Simulation summary

Q: What does DFT-PBE give for a sheet of Sc2F3Br3 (remark: doubtful)?
A: The electron affinity is 3.18 eV.

Task: estimate the DFT-HSE06 result for the (100) surface of BaTe3 (barium tritelluride) (P-42_1m, tetragonal) (slab thickness = 7.9 Å).
Answer: electron affinity 3.96 eV

Q: What does HSE06@PBE give for the (0001) surface of beta-silicon nitride (slab thickness = 4.4 Å)?
A: The electron affinity is 4.15 eV.
In the lab, Si3N4 (amorphous) shows an electron affinity of 2 eV.

Q: What does HSEsol give for the (110) surface of ScAlN2 (P4/mmm) (6.4 Å film)?
A: The electron affinity is 1.95 eV.

Task: estimate the DFT (LDA) result for the (110) surface of InGa2P3 (Cmc21) (7.7 Å film).
Answer: electron affinity 3.94 eV

Q: What does DFT-PBE give for the (100) surface of tetragonal hafnia (slab thickness = 7.1 Å)?
A: The electron affinity is 1.99 eV.
When HfO2 (phase not stated) is measured, the electron affinity is 2.7 eV.

Task: estimate the RPBE result for the (010) surface of ZnGeN2 (zinc germanium nitride) (P2_1/c, monoclinic) (slab thickness = 6.4 Å).
Answer: electron affinity 3.92 eV

Q: What does DFT (LDA) give for the (001) surface of BaTeO3 (barium tellurite) (P2_1/m, monoclinic) (slab thickness = 13.5 Å)?
A: The electron affinity is 2.69 eV.

Task: estimate the DFT-HSE06 result for the (110) surface of SnTiS4 (Imma, orthorhombic) (slab thickness = 5.1 Å).
Answer: electron affinity 4.87 eV

Q: What does LAK give for the (010) surface of ScInAlN3 (Imm2) (8.9 Å film)?
A: The electron affinity is 2.40 eV.

Q: What does optB86b-vdW give for the (100) surface of Cd4ZnS3Se2 (Imm2) (6.2 Å film)?
A: The electron affinity is 4.23 eV.

Task: estimate the DFT (LDA) result for a sheet of MoSTe (Cm) (2 layers) (remark: doubtful).
Answer: electron affinity 3.90 eV